First-principles data

Q: What does r²SCAN+rVV10 give for C3H9AsN6O4 [P-1]?
A: The energy separation between the two highest valence bands is 0.01 eV.

Q: What does r²SCAN+rVV10 give for PbInAlCl6 [P312]?
A: The energy separation between the two highest valence bands is 0.85 eV.